Q: What does HSE06 give for Ca2Co(CN)2 (Ibam)?
A: The largest sphere-integrated Co moment magnitude is 1.12 μB.

Task: estimate the HSE06 result for Li3Mn2Cr2O8 (#2).
Answer: largest sphere-integrated Mn moment magnitude 3.35 μB and largest sphere-integrated Cr moment magnitude 2.45 μB

Q: What does HSE06 give for Cu2NiGeTe4 (#121)?
A: The largest sphere-integrated Ni moment magnitude is 0.98 μB.

Task: estimate the HSE06 result for BaMnO4 (#19).
Answer: largest sphere-integrated Mn moment magnitude 0.81 μB

Q: What does HSE06 give for K2LiFeCl6 (Fm-3m)?
A: The largest sphere-integrated Fe moment magnitude is 4.12 μB.

Q: What does HSE06 give for Ni3TiSb2(PO4)6 (#146)?
A: The largest sphere-integrated Ni moment magnitude is 1.74 μB.

Q: What does HSE06 give for CaMnO3 (#63)?
A: The largest sphere-integrated Mn moment magnitude is 2.66 μB.
In the lab, CaMnO3 (perovskite, Pnma) shows an ordered moment of 2.6 μB (for Mn, neutron diffraction).

Q: What does HSE06 give for SrLa2Co3O9 (#2)?
A: The largest sphere-integrated Co moment magnitude is 1.86 μB and the largest sphere-integrated O moment magnitude is 0.12 μB.